At the HSE06 on r2SCAN+rVV10 geometries level, B1-phase GaN with Lu occupying 33.3% of cation sites (fully relaxed, single Ga32Lu16N48 SQS) (remark: not checked against measurements) shows a highest filled level relative to the wurtzite phase's (aligned at the anions) of 0.58 eV and a lowest empty level relative to the wurtzite phase's (aligned at the anions) of 0.16 eV.
According to HSE06 on r2SCAN+rVV10 geometries, beryllium- and oxygen-doped cubic rocksalt GaN (8.33% of cation sites and 8.33% of anion sites, respectively) (fully relaxed, single Ga44Be4N44O4 SQS) (remark: not checked against measurements) has a highest filled level relative to the wurtzite phase's (aligned at the anions) of 0.25 eV and a lowest empty level relative to the wurtzite phase's (aligned at the anions) of -0.91 eV.
At the HSE06 on r2SCAN+rVV10 geometries level, hexagonal GaN (layered, basal planes fixed flat) with site occupancies of 8.33% Zn (cation) and 8.33% O (anion) (fully relaxed, single Ga44Zn4N44O4 SQS) (remark: not checked against measurements) shows a highest filled level relative to the wurtzite phase's (aligned at the anions) of 0.40 eV and a lowest empty level relative to the wurtzite phase's (aligned at the anions) of 0.01 eV.
According to HSE06 on r2SCAN+rVV10 geometries, rock salt AlN with Si on 6.25% of the cation sites and compensating vacancies on 2.08% of the cation sites (stress-free, one quasi-random Al44Si3N48 cell) (remark: not checked against measurements) has a highest filled level relative to the wurtzite phase's (aligned at the anions) of -0.70 eV and a lowest empty level relative to the wurtzite phase's (aligned at the anions) of 0.77 eV.
According to HSE06 on r2SCAN+rVV10 geometries, rock-salt Al0.67Sc0.33N with 12.5% Ti substitution and 4.17% compensating cation vacancies (both per cation site) (fully relaxed, single Al24Sc16Ti6N48 SQS) (remark: not checked against measurements) has a highest filled level relative to the wurtzite phase's (aligned at the anions) of 0.43 eV and a lowest empty level relative to the wurtzite phase's (aligned at the anions) of -1.65 eV.
According to HSE06 on r2SCAN+rVV10 geometries, zinc blende Al0.75Sc0.25N doped with 4.17% In on the cation sites (fully relaxed, single Al34Sc12In2N48 SQS) (remark: not checked against measurements) has a highest filled level relative to the wurtzite phase's (aligned at the anions) of -0.19 eV and a lowest empty level relative to the wurtzite phase's (aligned at the anions) of -0.81 eV.
At the HSE06 on r2SCAN+rVV10 geometries level, zinc blende ZnO with Mg on 50% of the cation sites (stress-free, one quasi-random Zn24Mg24O48 cell) (remark: not checked against measurements) shows a highest filled level relative to the wurtzite phase's (aligned at the anions) of -0.11 eV and a lowest empty level relative to the wurtzite phase's (aligned at the anions) of -0.07 eV.
According to HSE06 on r2SCAN+rVV10 geometries, NaCl-type GaN with 25% Ca and 25% Ti substitution on the cation sublattice (fully relaxed, single Ga24Ca12Ti12N48 SQS) (remark: not checked against measurements) has a highest filled level relative to the wurtzite phase's (aligned at the anions) of -0.06 eV and a lowest empty level relative to the wurtzite phase's (aligned at the anions) of -0.07 eV.
According to HSE06 on r2SCAN+rVV10 geometries, zinc blende GaN doped with 16.7% Sc on the cation sites (fully relaxed, single Ga40Sc8N48 SQS) (remark: not checked against measurements) has a highest filled level relative to the wurtzite phase's (aligned at the anions) of -0.04 eV and a lowest empty level relative to the wurtzite phase's (aligned at the anions) of -0.08 eV.
At the HSE06 on r2SCAN+rVV10 geometries level, zinc blende GaN with Be on 12.5% of the cation sites and compensating vacancies on 4.17% of the N sites (stress-free, one quasi-random Ga42Be6N46 cell) (remark: not checked against measurements) shows a highest filled level relative to the wurtzite phase's (aligned at the anions) of -0.11 eV and a lowest empty level relative to the wurtzite phase's (aligned at the anions) of -0.17 eV.
At the HSE06 on r2SCAN+rVV10 geometries level, layered hexagonal (held flat) Ga0.75Sc0.25N with Gd on 4.17% of the cation sites (stress-free, one quasi-random Ga34Sc12Gd2N48 cell) (remark: not checked against measurements; 4f levels left out) shows a highest filled level relative to the wurtzite phase's (aligned at the anions) of 0.85 eV and a lowest empty level relative to the wurtzite phase's (aligned at the anions) of -0.14 eV.
At the HSE06 on r2SCAN+rVV10 geometries level, rock salt Zn0.67Mg0.33O with Sr on 8.33% of the cation sites (stress-free, one quasi-random Zn28Mg16Sr4O48 cell) (remark: not checked against measurements) shows a highest filled level relative to the wurtzite phase's (aligned at the anions) of 0.30 eV and a lowest empty level relative to the wurtzite phase's (aligned at the anions) of 0.44 eV.
According to HSE06 on r2SCAN+rVV10 geometries, rock salt AlN with Sc on 33.3% of the cation sites (stress-free, one quasi-random Al32Sc16N48 cell) (remark: not checked against measurements) has a highest filled level relative to the wurtzite phase's (aligned at the anions) of 1.18 eV and a lowest empty level relative to the wurtzite phase's (aligned at the anions) of -0.88 eV.
At the HSE06 on r2SCAN+rVV10 geometries level, vacancy-compensated Ge-doped zinc-blende GaN (Ge on 18.8% and vacancies on 6.25% of cation sites) (fully relaxed, single Ga36Ge9N48 SQS) (remark: not checked against measurements) shows a highest filled level relative to the wurtzite phase's (aligned at the anions) of 0.25 eV and a lowest empty level relative to the wurtzite phase's (aligned at the anions) of -0.21 eV.
According to HSE06 on r2SCAN+rVV10 geometries, AlN in the flat-layer P6_3/mmc-type hexagonal structure (planarity imposed), with Mg on 33.3% and Ta on 16.7% of cation sites (fully relaxed, single Al24Mg16Ta8N48 SQS) (remark: not checked against measurements) has a highest filled level relative to the wurtzite phase's (aligned at the anions) of -0.11 eV and a lowest empty level relative to the wurtzite phase's (aligned at the anions) of -0.45 eV.
At the HSE06 on r2SCAN+rVV10 geometries level, B1-phase GaN with Sc occupying 41.7% of cation sites (fully relaxed, single Ga28Sc20N48 SQS) (remark: not checked against measurements) shows a highest filled level relative to the wurtzite phase's (aligned at the anions) of 0.72 eV and a lowest empty level relative to the wurtzite phase's (aligned at the anions) of -0.49 eV.
According to HSE06 on r2SCAN+rVV10 geometries, AlN with 4.17% cation-site Cr doping in the layered-hexagonal (h-BN-type) phase, layers held planar (fully relaxed, single Al46Cr2N48 SQS) (remark: not checked against measurements) has a highest filled level relative to the wurtzite phase's (aligned at the anions) of -0.35 eV and a lowest empty level relative to the wurtzite phase's (aligned at the anions) of -0.09 eV.
According to HSE06 on r2SCAN+rVV10 geometries, Ga0.75Sc0.25N with 16.7% cation-site B doping in the layered-hexagonal (h-BN-type) phase, layers held planar (fully relaxed, single Ga28Sc12B8N48 SQS) (remark: not checked against measurements) has a highest filled level relative to the wurtzite phase's (aligned at the anions) of 0.16 eV and a lowest empty level relative to the wurtzite phase's (aligned at the anions) of -0.32 eV.
At the HSE06 on r2SCAN+rVV10 geometries level, zinc blende AlN doped with 37.5% Sc on the cation sites (fully relaxed, single Al30Sc18N48 SQS) (remark: not checked against measurements) shows a highest filled level relative to the wurtzite phase's (aligned at the anions) of -0.18 eV and a lowest empty level relative to the wurtzite phase's (aligned at the anions) of -0.70 eV.
At the HSE06 on r2SCAN+rVV10 geometries level, layered h-Al0.75Sc0.25N (constrained flat) with 12.5 cat.% Zn and charge-compensating nitrogen vacancies (4.17% of N sites) (fully relaxed, single Al30Sc12Zn6N46 SQS) (remark: not checked against measurements) shows a highest filled level relative to the wurtzite phase's (aligned at the anions) of 0.78 eV and a lowest empty level relative to the wurtzite phase's (aligned at the anions) of -0.50 eV.
According to HSE06 on r2SCAN+rVV10 geometries, B1-phase AlN with Er occupying 16.7% of cation sites (fully relaxed, single Al40Er8N48 SQS) (remark: not checked against measurements; 4f levels left out) has a highest filled level relative to the wurtzite phase's (aligned at the anions) of 1.07 eV and a lowest empty level relative to the wurtzite phase's (aligned at the anions) of -0.42 eV.
At the HSE06 on r2SCAN+rVV10 geometries level, rock salt AlN with Mg on 8.33% of the cation sites and O on 8.33% of the anion sites (stress-free, one quasi-random Al44Mg4N44O4 cell) (remark: not checked against measurements) shows a highest filled level relative to the wurtzite phase's (aligned at the anions) of 0.68 eV and a lowest empty level relative to the wurtzite phase's (aligned at the anions) of 1.52 eV.
According to HSE06 on r2SCAN+rVV10 geometries, GaN in the flat-layer P6_3/mmc-type hexagonal structure (planarity imposed), with Zn on 12.5% and Si on 12.5% of cation sites (fully relaxed, single Ga36Zn6Si6N48 SQS) (remark: not checked against measurements) has a highest filled level relative to the wurtzite phase's (aligned at the anions) of 0.21 eV and a lowest empty level relative to the wurtzite phase's (aligned at the anions) of -0.03 eV.
At the HSE06 on r2SCAN+rVV10 geometries level, GaN in the flat-layer P6_3/mmc-type hexagonal structure (planarity imposed), with Mg on 4.17% and Zr on 4.17% of cation sites (fully relaxed, single Ga44Mg2Zr2N48 SQS) (remark: not checked against measurements) shows a highest filled level relative to the wurtzite phase's (aligned at the anions) of 0.57 eV and a lowest empty level relative to the wurtzite phase's (aligned at the anions) of -0.01 eV.